Compound; Symmetry; Case; Method; Remark; Result
MnPrCsTe₃; No. 63; -; r²SCAN+rVV10; -; formation energy -1.34 eV atom⁻¹
Ga₃IrHo₂; No. 8; (20-1)-oriented surface; r²SCAN; -; E_surf 1.06 J/m²
Sn₂Ni₉Nb; No. 123; B at an interstitial site (Bᵢ); r²SCAN; -; "B binding energy (one added atom) 0.23 eV; partial atomic volume of a single added B atom 7.5 Å^3; Δμ_tot of the cell upon incorporation of a single B atom 0.00 μ_B"
Ti₂ScN₂; No. 71; (105)-oriented surface; r²SCAN; -; E_surf 1.84 J/m²
SbN; No. 36; NSP calculation; r²SCAN+rVV10; -; theoretical band gap 1.16 eV
Pb₆Se₅; No. 12; (10-1)-oriented surface; r²SCAN; -; adsorption energy of intact CO₂ (r²SCAN) -0.17 eV
ZrSbSe; No. 71; -; r²SCAN; -; "elastic shear modulus 51 GPa; elastic modulus 127 GPa"
TiS₃; No. 11; (001)-oriented surface; r²SCAN+rVV10; -; E_surf 0.18 J/m²
BiAg₃Se₃; No. 162; (10-10)-oriented surface; r²SCAN+rVV10; perhaps lowered by a distortion; E_surf 0.51 J/m²
Ag₂Ba; No. 191; -; r²SCAN; -; magnetic moment per atom 0.00 Bohr magnetons per atom
NiHf₃Ge₃; No. 12; (113)-oriented surface, NSP calculation; GGA-PBEsol; -; vacuum work function 4.47 eV
W₂Zn₂SrBa₃O₁₂; No. 160; -; r²SCAN+rVV10; -; Wulff shape flatness 1
TaSnS₂; No. 194; -; r²SCAN; -; magnetic moment per atom 0.00 Bohr magnetons per atom
NdRuGe; P4/nmm; -; r²SCAN; -; atomic volume 21.2 Å^3/atom
LuAsO₄; No. 141; -; r²SCAN; -; "separation between the STH level and the top of the valence band 1.80 eV; self-trapping energy of the hole polaron 0.60 eV; depth of the small hole polaron state localised on oxygen 1.80 eV"
Sn₂NaSe₃; No. 71; (103)-oriented surface; r²SCAN+rVV10; -; E_surf 0.35 J/m²
SnHf₂B; No. 194; (10-10)-oriented surface; r²SCAN; -; vacuum work function 4.11 eV
InCu₂Sc₆; No. 71; -; r²SCAN; -; B0 72 GPa
Al₂Hf₃N; No. 213; -; r²SCAN; -; atomic volume 16.1 Å^3/atom
Ir₂Nb₂Pr; No. 139; (104)-oriented surface; r²SCAN; -; E_surf 1.87 J/m²
Ge₂TeSe; No. 160; -; HSE06+D3; -; formation energy -0.14 eV atom⁻¹
BiAgCs₂F₆; No. 225; (100)-oriented surface, against: InP; HSE06, as a correction to r²SCAN+rVV10; about 1.3 eV more on a face of like energy; "ionization energy I from DFT-HSE06 5.09 eV; HSE06 electron affinity 0.79 eV"
Ga₅P₃Te₃; No. 25; (010)-oriented surface; r²SCAN; -; adsorption energy of intact H₂ (r²SCAN) -0.06 eV
Zn(NH₃)CO₃; No. 33; -; r²SCAN+rVV10; -; "theoretical density 2.59 g/cm^3; energy above the lowest-energy combination of other phases 3 meV per atom; E_coh per atom 4.38 eV atom⁻¹"
Ca2Bi10O17; P1; -; r²SCAN+rVV10; -; exfoliation energy per unit area 25.4 meV/Å²
TeSe₆Cl₂; No. 15; -; r²SCAN+rVV10; -; atomic volume 35.2 Å^3/atom
CaMg2P2; P-3m1; -; r²SCAN; -; B0 61 GPa
CuMg5O6; C2/m; -; r²SCAN+U+rVV10; -; magnetic moment per atom 0.00 Bohr magnetons per atom
Pt₃V₂; No. 139; -; GGA-PBEsol; -; magnetic moment per atom 0.00 Bohr magnetons per atom
Ni₃La₄O₁₀; No. 139; neutral missing O atom (V_{O}); r²SCAN; -; net magnetic moment of the vacancy supercell relative to the pristine supercell -0.22 μ_B
CuGeAsTe; No. 160; -; r²SCAN; -; formation energy -0.05 eV atom⁻¹
AlTaGe; No. 43; (113)-oriented surface; r²SCAN; -; E_surf 1.97 J/m²